{"formula": "β-Si3N4(10-10) slab whose bare face has undergone 2.3 (2 N → 3 O) substitutions per nm²", "case": "lateral cell area of 1.32 nm²", "xc": "HSE06//r2SCAN+rVV10", "remark": "a rebuilt layer, which a real surface needn't reach", "E_VBM − E_vac for the upper half of the slab [eV]": -7.65, "local LUMO energy in the slab's upper half (vacuum level as zero) [eV]": -2.91}